Calculated properties

* LiTi3S6 in P-3m1: DFT-LDA density of states N(E) averaged over approximately E_F ± 0.4 eV 0.358 states/eV per atom
* trigonal SnSi4C3Ge2 in P3m1, neutral silicon vacancy (V_Si) (site 3 of 4), 30 atoms per supercell: DFT (r2SCAN) density of states N(E) averaged over approximately E_F ± 0.4 eV 0.237 states/eV per atom
* cubic ordered CdSe0.75S0.25 in Pm-3m, indium dopant on a cadmium site (In_Cd) (next to 6 Se), 25% In substitution: DFT (PBEsol) density of states N(E) averaged over approximately E_F ± 0.4 eV 0.132 states/eV per atom
* tetragonal Mn7VCN in P4/mmm: DFT-LDA (remark: doubtful) density of states N(E) averaged over approximately E_F ± 0.4 eV 0.982 states/eV per atom, spin polarisation near the Fermi level 22.59 %, max. atomic spin moment m_s 2.353 μ_B, excess enthalpy over a mechanical mixture of P4/mmm VMn7N2 and P4/mmm VMn7C2 14.14 meV atom⁻¹
* monoclinic In2SbGa6Al3P12 in C2: rev-vdW-DF2 density of states N(E) averaged over approximately E_F ± 0.4 eV 0.086 states/eV per atom
* trigonal tantalum molybdenum nitride (TaMoN2) in P-3m1, vanadium dopant on a molybdenum site (site 1 of 2), 1 of 8 replaced: DFT (r2SCAN) density of states N(E) averaged over approximately E_F ± 0.4 eV 0.410 states/eV per atom
* trigonal Pt2S2SeTe in P3m1, neutral platinum self-interstitial (Pt_i), 24 atoms per supercell: rev-vdW-DF2 density of states N(E) averaged over approximately E_F ± 0.4 eV 0.333 states/eV per atom
* rhombohedral titanium tantalum carbide (TiTaC2) in R-3m: r2SCAN+SOC density of states N(E) averaged over approximately E_F ± 0.4 eV 0.277 states/eV per atom
* orthorhombic zirconium vanadium silicide (ZrV2Si6) in C222: DFT (r2SCAN) density of states N(E) averaged over approximately E_F ± 0.4 eV 0.325 states/eV per atom
* NbTi3O8 in Cmmm, neutral Ti vacancy (site 2 of 2), 24-atom cell: BLYP density of states N(E) averaged over approximately E_F ± 0.4 eV 0.366 states/eV per atom
* A15 Nb3Ge: PW91 (remark: doubtful) density of states N(E) averaged over approximately E_F ± 0.4 eV 1.068 states/eV per atom
* monoclinic titanium platinum nickel silicide (TiPt2NiSi4) in Pm, aluminum dopant on a silicon site (Al_Si) (site 3 of 4), 12.5% Al substitution: DFT (PBE) density of states N(E) averaged over approximately E_F ± 0.4 eV 0.492 states/eV per atom
* cubic Tc in Fm-3m: DFT (PBE) density of states N(E) averaged over approximately E_F ± 0.4 eV 1.079 states/eV per atom, polarization-averaged intraband plasma energy 10.68 eV, product of resistivity and electron mean free path, averaged over directions 3.413 10⁻¹⁶ Ω m²
* tetragonal lanthanum nickel phosphide (LaNi2P2) in I4/mmm: DFT (r2SCAN) density of states N(E) averaged over approximately E_F ± 0.4 eV 0.446 states/eV per atom
* Mg3Ni20B6 in Fm-3m: DFT-LDA (remark: doubtful) density of states N(E) averaged over approximately E_F ± 0.4 eV 0.720 states/eV per atom
* tetragonal Ag-Al compound Ag3Al4 in I4/mmm, neutral silver self-interstitial (Ag_i), 35 atoms per supercell: DFT (PBEsol) (remark: doubtful) density of states N(E) averaged over approximately E_F ± 0.4 eV 0.288 states/eV per atom
* Zr3VC4 in Pm-3m, Mo substituting for V, 1 in 4: DFT (r2SCAN) density of states N(E) averaged over approximately E_F ± 0.4 eV 0.357 states/eV per atom
* HfSnSe3Te in P3m1, Cl substituting for Se (site 1 of 3), 8.33% Cl: rev-vdW-DF2 density of states N(E) averaged over approximately E_F ± 0.4 eV 0.241 states/eV per atom
* trigonal yttrium bromide (YBr) in P-3m1, lanthanum dopant on an yttrium site (La_Y), 12.5% La substitution: rVV10 density of states N(E) averaged over approximately E_F ± 0.4 eV 0.930 states/eV per atom
* cubic cobalt nickel silicide (Co3NiSi8) in Pm-3m, neutral silicon vacancy (V_Si), 24 atoms per supercell: DFT-LDA density of states N(E) averaged over approximately E_F ± 0.4 eV 0.365 states/eV per atom
* orthorhombic silver indium tin antimonide (Ag4In2SnSb) in Pmm2, neutral silver on the tin site (Ag_Sn), 32 atoms per supercell: r2SCAN+rVV10 density of states N(E) averaged over approximately E_F ± 0.4 eV 0.341 states/eV per atom
* ZrVS4 in P-6m2, Cl substituting for S (next to 3 Zr), under +1% of biaxial strain in the (0001) plane, 1 in 16: PBE+D3(BJ) density of states N(E) averaged over approximately E_F ± 0.4 eV 0.470 states/eV per atom, spin polarisation near the Fermi level -23.71 %, cell spin magnetic moment 2.327 μ_B, max. atomic spin moment m_s 0.725 μ_B
* orthorhombic Cu-Al compound CuAl7 in Cmmm, neutral copper on the aluminum site (Cu_Al) (next to 12 Al), 32 atoms per supercell: PW91 density of states N(E) averaged over approximately E_F ± 0.4 eV 0.382 states/eV per atom
* trigonal tantalum tungsten molybdenum nitride (TaWMoN3) in P3m1, carbon dopant on a nitrogen site (C_N) (next to 3 Mo and 3 W), 1 of 12 replaced: DFT (PBEsol) density of states N(E) averaged over approximately E_F ± 0.4 eV 0.428 states/eV per atom
* triclinic Ti6CN5 in P-1, phosphorus dopant on a nitrogen site (P_N) (site 1 of 3), 1 of 10 replaced: DFT (r2SCAN) density of states N(E) averaged over approximately E_F ± 0.4 eV 0.402 states/eV per atom
* PtBiSb in R3, Pb substituting for Sb (site 2 of 2), 1 in 8: TPSS density of states N(E) averaged over approximately E_F ± 0.4 eV 0.336 states/eV per atom
* hexagonal Na-Mg-In-Pb compound Na8MgIn3Pb4 in P-6m2: DFT (PBE) density of states N(E) averaged over approximately E_F ± 0.4 eV 0.359 states/eV per atom
* tetragonal cobalt nickel silicide (CoNiSi4) in P4/nmm: DFT (PBE) density of states N(E) averaged over approximately E_F ± 0.4 eV 0.214 states/eV per atom
* orthorhombic tantalum tungsten molybdenum sulfide (TaW2MoS8) in Pmm2, phosphorus dopant on a sulfur site (P_S) (next to 2 Ta and 1 W), 1 of 16 replaced: r2SCAN+D3(BJ)-ATM density of states N(E) averaged over approximately E_F ± 0.4 eV 0.230 states/eV per atom
* pyrite-type PtSb2, neutral platinum vacancy (V_Pt), 24 atoms per supercell: rev-vdW-DF2 density of states N(E) averaged over approximately E_F ± 0.4 eV 0.366 states/eV per atom
* NiS in P-3m1: vdW-DF-cx density of states N(E) averaged over approximately E_F ± 0.4 eV 0.754 states/eV per atom
* orthorhombic Mg-Y-Ni-Cu compound MgY2NiCu in Cmmm: DFT-LDA density of states N(E) averaged over approximately E_F ± 0.4 eV 0.728 states/eV per atom